When BiCl6CoTl (P312) is calculated with PET-OMat-S (machine-learned potential), the lowest zone-centre optic mode frequency (negative when imaginary) is 28.12 1/cm.